Computed values

vdW-DF-cx gives a neutral P-on-Al antisite (next to 4 P) in Al5NP4 in I-4 (30-atom cell) a calculated largest gap near EF of 1.355 eV and a calculated HOMO-LUMO gap of 0.000 eV.
DFT-PBEsol predicts that a (10-10) thin film of Hf₂Mn₃Fe (about 12 Å thick (on the ordered crystal's own axes), with Cr for the outermost Mn) (remark: doubtful) has a net magnetic moment μ of 0.15 μ_B/atom.